Simulation summary

According to r2SCAN meta-GGA, nitrogen at the Σ9 (221)[1-10] symmetric tilt grain boundary in bcc molybdenum (0.89 nm² per solute atom) (remark: not checked against measurements) has an energy to move an interstitial solute from bulk Mo to the free surface, solute as found on cleavage (negative if bound) of -2.35 eV.